Within r²SCAN, tetragonal VNi₂Ru [I4̄m2, no. 119] is found to have a closest Ni–Ni contact distance of 2.55 Å, a first-neighbor distance r(V–Ni) of 2.55 Å and a first-neighbor distance r(V–Ru) of 2.55 Å.